First-principles data

- In4GaP2Sb3 [#160], under biaxial strain of +2% in the (0001) plane: DFT (r2SCAN) lattice strain Δd/d0 of the (0001) planes -1.121 %
- Mg2SSe [#166], under biaxial strain of +1% in the (0001) plane: DFT (r2SCAN) lattice strain Δd/d0 of the (0001) planes -0.509 %
- In3Te4 [#166], under biaxial strain of -1% in the (0001) plane: rVV10 lattice strain Δd/d0 of the (0001) planes 1.250 %
- CsLiGeF6 [P312], -1.5% biaxial strain in the (0001) plane: hybrid DFT (HSE06) lattice strain Δd/d0 of the (0001) planes 0.926 %
- Mn6N [#162], under biaxial strain of +0.8% in the (0001) plane: DFT (r2SCAN) lattice strain Δd/d0 of the (0001) planes -0.678 %
- hexagonal chromium disilicide, under biaxial strain of -2% in the (0001) plane: hybrid DFT (HSE06) lattice strain Δd/d0 of the (0001) planes 1.073 %
- Hf5S3Se5Te2 [#156], under biaxial strain of +3% in the (0001) plane: r2SCAN+D3(BJ) lattice strain Δd/d0 of the (0001) planes -1.475 %
- TiMo3S6Te2 [#156], under biaxial strain of +3% in the (0001) plane: r2SCAN+D3(BJ) lattice strain Δd/d0 of the (0001) planes -1.250 %
- HfTi2SiC4 [#156], under biaxial strain of +0.8% in the (0001) plane: DFT (r2SCAN) lattice strain Δd/d0 of the (0001) planes -0.882 %
- Mg2SeTe [#156], under biaxial strain of -1% in the (0001) plane: DFT (r2SCAN) lattice strain Δd/d0 of the (0001) planes 0.842 %
- hexagonal zinc telluride [#186], under biaxial strain of -1.2% in the (0001) plane: DFT (r2SCAN) lattice strain Δd/d0 of the (0001) planes 0.683 %
- Ce2N2Se [P-3m1], -2% biaxial strain in the (0001) plane: hybrid DFT (HSE06) lattice strain Δd/d0 of the (0001) planes 1.573 %
- HgZn7S6Te2 [#156], under biaxial strain of +3% in the (0001) plane: DFT (r2SCAN) lattice strain Δd/d0 of the (0001) planes -1.760 %
- Hf3PtS3Se5 [P3m1], -1% biaxial strain in the (0001) plane: r2SCAN+rVV10 lattice strain Δd/d0 of the (0001) planes 0.658 %
- Cd2HfSnO6 [#146], under biaxial strain of +3% in the (0001) plane: DFT (r2SCAN) lattice strain Δd/d0 of the (0001) planes -3.175 %
- In2Ga3As4Sb [#160], under biaxial strain of +1% in the (0001) plane: DFT (r2SCAN) lattice strain Δd/d0 of the (0001) planes -0.490 %
- In3Ga2As5 [#160], under biaxial strain of -1.5% in the (0001) plane: DFT (r2SCAN) lattice strain Δd/d0 of the (0001) planes 0.806 %
- LaZnSi [#187], under biaxial strain of +3% in the (0001) plane: DFT (r2SCAN) lattice strain Δd/d0 of the (0001) planes -1.850 %
- MgCdS2 [#160], under biaxial strain of +0.75% in the (0001) plane: DFT (r2SCAN) lattice strain Δd/d0 of the (0001) planes -0.626 %
- wurtzite magnesium telluride [#186], under biaxial strain of -1.5% in the (0001) plane: DFT (r2SCAN) lattice strain Δd/d0 of the (0001) planes 1.216 %
- CaZn2As2 [#164], under biaxial strain of -3% in the (0001) plane: DFT (PBEsol) lattice strain Δd/d0 of the (0001) planes 1.759 %
- Al2NP [R3m], -2.4% biaxial strain in the (0001) plane: r2SCAN+D3(BJ) lattice strain Δd/d0 of the (0001) planes 1.069 %
- BeZnTe2 [#160], under biaxial strain of -1.2% in the (0001) plane: DFT (r2SCAN) lattice strain Δd/d0 of the (0001) planes 0.602 %
- cesium hexabromotungstate(V) (CsWBr6) [#166], under biaxial strain of +3% in the (0001) plane: DFT (r2SCAN) lattice strain Δd/d0 of the (0001) planes -0.947 %